HgMgO₂ (R-3m, #166)
functional: r2SCANh
ΔEf: -1.7 eV atom⁻¹

dirubidium selenide (P-62m, #189), gap: HSE06, wavelength: 589, thickness: 500
functional: r2SCAN+rVV10 with independent particles and HSE06's gap, at long wavelengths
static refractive index in the independent-particle approximation: 1.91
zero-frequency birefringence at the independent-particle level: 0.021